Simulation summary

crystal, symmetry, case, theory, remark, A_iso(⁶⁹Ga) [MHz], dipolar hyperfine coupling T(⁶⁹Ga) (A∥ = A_iso + 2T) [MHz]
wurtzite GaN, P63mc, "Fe on Ga's site, charge -1, spin 2, about Cs symmetry, nucleus: Ga with 4 N at 1.91 to 1.97 Å, 3.18 Å from the atom with the most spin, mean of 2 alike", HSE, the isotropic part lacks core polarization, 3.72, 0.62
beta-Ga2O3, C2/m, "vacancy of Ga, charge -1, spin 1, on the Ga site with 4 O at a mean 1.84 Å, about C2h symmetry, nucleus: Ga with 4 O at 1.82 to 1.86 Å, 4.28 Å from the atom with the most spin, mean of 2 alike", r2SCAN on HSE06 geometries, the isotropic part lacks core polarization; in a test radical the isotropic part was over 25% off the all-electron value, -2.96, 0.21